DFT results

## bare α-Al2O3(0001), surface Al atom (bonded to 3 O, and to Cl of the adsorbate; 0.5 Å above the adsorbate-free surface's top heavy atom; one of 2 alike) beside the adsorbed product of the step HfCl3* → HfCl2* + Cl* (earlier: HfCl4 dissociates at its bond to Cl), coverage 0.73 per nm²
r2SCAN ΔSCF on r2SCAN+rVV10 geometries results
remark: its lab check passed, but had no case like this; its calibration, in a metal, may not carry over; the product may have lower forms
core-level Al 2p3/2 binding energy (from the vacuum level of the adsorbate-free surface, calibrated to one measured line): 77.99 eV